Calculated properties

At the transition-state theory on HSE06-D3(BJ)//r2SCAN+rVV10 level, MoCl5 adsorbed on a full inhibitor layer of tris(dimethylamino)(methyl)silane (bound by SiMe(NMe2)3 + H* → SiC5H15N2* + C2H7N; 1.4 per nm²) on amorphous SiO2 with 4.1 OH per nm² (1.45 nm² cell) (remark: not checked against measurements; its electronic state is in doubt; one patch of a glass that a learned potential made; the adsorbed precursor is ionized, so this holds only at about one per cell; the slab has a lower form; with estimated vibrations) shows an Arrhenius activation energy Ea,des for desorption of the intact molecule, T = 400 °C of 0.58 eV, a log10 of the molecular desorption rate constant in s⁻¹ at 250 °C of 10.9, a log10 of the molecular desorption rate constant in s⁻¹ at 400 °C of 12.2 and a log10 of the molecular desorption rate constant in s⁻¹ at 550 °C of 12.9. At the transition-state theory on rev-vdW-DF2//r2SCAN+rVV10 level, benzoic acid adsorbed on amorphous Si3N4 with 4.3 NH2 and 4.3 NH per nm² (1.16 nm² cell) (remark: not checked against measurements; one patch of a glass that a learned potential made; the slab has a lower form) shows an Arrhenius activation energy Ea,des for desorption of the intact molecule, T = 250 °C of 1.04 eV, a log10 of the molecular desorption rate constant in s⁻¹ at 150 °C of 5.8, a log10 of the molecular desorption rate constant in s⁻¹ at 250 °C of 8.2, a log10 of the molecular desorption rate constant in s⁻¹ at 350 °C of 9.8 and a log10 of the molecular desorption rate constant in s⁻¹ at 450 °C of 11.0. At the transition-state theory on rev-vdW-DF2//r2SCAN+rVV10 level, (2,4-dimethylpentadienyl)(ethylcyclopentadienyl)ruthenium adsorbed on clean Ru(0001) (in-plane cell area 1.01 nm²) (remark: this method missed its lab check on desorption; crowded by its periodic images; the adsorbed molecule has a nearly broken bond) shows an Arrhenius activation energy Ea,des for desorption of the intact molecule, T = 250 °C of 2.88 eV, a log10 of the molecular desorption rate constant in s⁻¹ at 150 °C of -14.9, a log10 of the molecular desorption rate constant in s⁻¹ at 250 °C of -8.3, a log10 of the molecular desorption rate constant in s⁻¹ at 350 °C of -3.9 and a log10 of the molecular desorption rate constant in s⁻¹ at 450 °C of -0.7. According to transition-state theory on optB88-vdW//r2SCAN+rVV10, bis(ethylcyclopentadienyl)ruthenium adsorbed on a full inhibitor layer of pyridine (bound by pyridine → C5H4N* + ½ H2; 4.7 per nm²) on bare W(110) (1.48 nm² cell) (remark: not checked against measurements; with estimated vibrations) has an Arrhenius activation energy Ea,des for desorption of the intact molecule, T = 250 °C of 0.78 eV, a log10 of the molecular desorption rate constant in s⁻¹ at 150 °C of 8.9, a log10 of the molecular desorption rate constant in s⁻¹ at 250 °C of 10.7 and a log10 of the molecular desorption rate constant in s⁻¹ at 350 °C of 11.9. At the transition-state theory on r2SCAN+rVV10 level, (2,4-dimethylpentadienyl)(ethylcyclopentadienyl)ruthenium adsorbed on a full inhibitor layer of 3-hexyne (bound by hexyne → C6H9* + ½ H2; 2.8 per nm²), less one molecule per cell, on bare TiN(100) surface (in-plane cell area 1.78 nm²) (remark: not checked against measurements; its electronic state is in doubt; with estimated vibrations) shows an Arrhenius activation energy Ea,des for desorption of the intact molecule, T = 250 °C of 0.89 eV, a log10 of the pre-exponential for desorption of the adsorbed molecule without reaction, in s⁻¹, at 250 °C of 18.9, a log10 of the molecular desorption rate constant in s⁻¹ at 150 °C of 8.3, a log10 of the molecular desorption rate constant in s⁻¹ at 250 °C of 10.4 and a log10 of the molecular desorption rate constant in s⁻¹ at 350 °C of 11.7. According to transition-state theory on rev-vdW-DF2//r2SCAN+rVV10, trimethylaluminium adsorbed on a full inhibitor layer of acetic acid (bound by AcOH + OH* → C2H3O2* + H2O; 5.4 per nm²), less one molecule per cell, on a-Al2O3 slab with 7.2 surface OH per nm² (in-plane cell area 1.11 nm²) (remark: not checked against measurements; one patch of a glass that a learned potential made; the reference layer relaxed to a lower form; the slab has a lower form; with estimated vibrations) has an Arrhenius activation energy Ea,des for desorption of the intact molecule, T = 250 °C of 1.22 eV, a log10 of the molecular desorption rate constant in s⁻¹ at 150 °C of 4.8, a log10 of the molecular desorption rate constant in s⁻¹ at 250 °C of 7.6 and a log10 of the molecular desorption rate constant in s⁻¹ at 350 °C of 9.5. According to transition-state theory on optB88-vdW//r2SCAN+rVV10, methoxo(methyl)bis(methylcyclopentadienyl)hafnium adsorbed on a full inhibitor layer of acetylacetone (enol) (bound by Hacac + OH* → C5H7O2* + H2O; 3.3 per nm²), less one molecule per cell, on amorphous HfO2 with 6.7 OH per nm² (1.19 nm² cell) (remark: not checked against measurements; one patch of a glass that a learned potential made; with estimated vibrations) has an Arrhenius activation energy Ea,des for desorption of the intact molecule, T = 250 °C of 1.00 eV, a log10 of the molecular desorption rate constant in s⁻¹ at 150 °C of 6.8, a log10 of the molecular desorption rate constant in s⁻¹ at 250 °C of 9.1 and a log10 of the molecular desorption rate constant in s⁻¹ at 350 °C of 10.6. At the transition-state theory on optB88-vdW//r2SCAN+rVV10 level, tetrakis(dimethylamido)hafnium adsorbed on a full inhibitor layer of pyrrole (bound by pyrrole → C4H4N* + ½ H2; 4.0 per nm²) on clean Cu(111) (in-plane cell area 1.48 nm²) (remark: not checked against measurements; with estimated vibrations) shows an Arrhenius activation energy Ea,des for desorption of the intact molecule, T = 250 °C of 0.95 eV, a log10 of the molecular desorption rate constant in s⁻¹ at 150 °C of 7.8, a log10 of the molecular desorption rate constant in s⁻¹ at 250 °C of 10.0 and a log10 of the molecular desorption rate constant in s⁻¹ at 350 °C of 11.4. At the transition-state theory on optB88-vdW//r2SCAN+rVV10 level, TiCl4 adsorbed on a full inhibitor layer of acetic acid (bound by AcOH + OH* → C2H3O2* + H2O; 4.1 per nm²), less one molecule per cell, on a-TiO2 slab with 4.1 surface OH per nm² (in-plane cell area 1.46 nm²) (remark: not checked against measurements; one patch of a glass that a learned potential made; with estimated vibrations) shows an Arrhenius activation energy Ea,des for desorption of the intact molecule, T = 250 °C of 0.82 eV, a log10 of the molecular desorption rate constant in s⁻¹ at 150 °C of 7.7, a log10 of the molecular desorption rate constant in s⁻¹ at 250 °C of 9.6 and a log10 of the molecular desorption rate constant in s⁻¹ at 350 °C of 10.9. According to transition-state theory on rev-vdW-DF2//r2SCAN+rVV10, butylamine adsorbed on clean Mo(110) (in-plane cell area 1.12 nm²) (remark: this method missed its lab check on desorption) has an Arrhenius activation energy Ea,des for desorption of the intact molecule, T = 250 °C of 1.43 eV, a log10 of the molecular desorption rate constant in s⁻¹ at 150 °C of 0.8, a log10 of the molecular desorption rate constant in s⁻¹ at 250 °C of 4.1, a log10 of the molecular desorption rate constant in s⁻¹ at 350 °C of 6.3 and a log10 of the molecular desorption rate constant in s⁻¹ at 450 °C of 7.9.